MoS3 in P4/ncc
functional: HSE06@PBE
calculated band gap: 1.60 eV

Co1 O1 Pt1 Se1 in R3m, (11-20) facet, 9.2 Å thick
functional: PBE
calculated band gap: 0.00 eV